Calculated properties

crystal & space group & case & theory & lowest zone-centre optic mode frequency (negative when imaginary) [cm^-1] \\
\hline
ordered Cd0.875Zn0.125Se0.125Te0.875 & No. 160 & - & Stillinger-Weber (force field) & 19.17 \\
CO2 & No. 136 & at 4 gigapascals & DFT (LDA) & 159.5 \\